CsZnAs (No. 187), neutral Zn vacancy defect, 36-atom simulation cell by r²SCAN (remark: doubtful: the moment doesn't fit the electron count, so bands are partly filled on this k-mesh) -> cell spin magnetic moment 1 Bohr magnetons, maximum atom-resolved spin moment 0.119 Bohr magnetons